Q: What does r2SCAN's bands fitted to HSE06's (with spin-orbit coupling) give for CsICl2 [R-3m] (temperature: 300, bands: hse06, carriers: holes, doping: 19)?
A: The band gap used in the calculation (HSE06 with spin-orbit coupling) is 3.17 eV.

Task: estimate the r2SCAN result for monoclinic KNO [C2/c].
Answer: ΔHf -0.86 eV atom⁻¹

Task: estimate the strained cells' levels (r2SCAN, without spin-orbit coupling) result for orthorhombic Al4O2(BO4)(BO3) [Cmc2_1] (temperature: 300, bands: hse06, carriers: holes, doping: 19).
Answer: hole deformation potential Ξh 1.4 eV

Task: estimate the r2SCAN result for rhombohedral UTeO6 [R-3].
Answer: V/N 14.5 Å^3/atom

Task: estimate the r2SCAN result for orthorhombic Ra2Pd2Tl [Immm].
Answer: magnetization M 0.00 μB/atom

Task: estimate the r2SCAN, from the optical spectrum result for trigonal Cu3AlO2 [P-3m1].
Answer: ωp,intra 4.32 eV

Q: What does r2SCAN give for rhombohedral perovskite BiAlO3 (remark: without LO-TO splitting)?
A: The highest Γ-point phonon frequency is 743 cm-1.

Q: What does r2SCAN give for tetragonal MgNi2H3 [I4/mmm]?
A: The frequency of the highest optical mode at q = 0 neglecting LO–TO splitting is 1787 cm-1, the lowest optic-mode frequency ω_opt,min is 177 cm-1 and the vibrational frequency of hydrogen moving in phase with its own copies is 985 cm-1.

Task: estimate the r2SCAN result for K2NiF4-type Rb2ZnF4 [I4/mmm] (remark: without LO-TO splitting).
Answer: highest Γ-point phonon frequency 371 cm-1

Q: What does PBEsol give for LaAuSi [I41md]?
A: The Allen–Dynes logarithmic average frequency is 12.0 meV, the London magnetic penetration depth of the defect-free crystal is 85 nm, the clean-limit coherence length is 74 nm, the spread of SC gap Δ(k) over the FS is 66 % and the λ⟨ω²⟩ is 174 meV².

Task: estimate the PBEsol, from the optical spectrum result for Zn3F7 [Cmmm] (wavelength: 633, thickness: 10).
Answer: ωp,intra 2.02 eV

Task: estimate the PBE with independent particles and HSE06's gap result for rhombohedral Na3Ag3Sb2 [R-3m] (gap: HSE06, wavelength: 589, thickness: 500).
Answer: high-frequency dielectric constant ε∞ in the independent-particle approximation 15.24